ditantalum pentoxide (Ta2O5) [Cmmm] was studied in PBE, where its calculated width of the largest electronic gap close to EF equals 2.161 eV and its calculated HOMO-LUMO energy gap ΔEHL equals 2.161 eV. When Ta2O5 (phase not stated) is measured, the band gap is 3.9 eV.